DFT results

We ran r2SCAN+rVV10 on Sr₂InBiP (space group No. 11) and found that its interband ε2 averaged over 800–2500 nm is 5.3.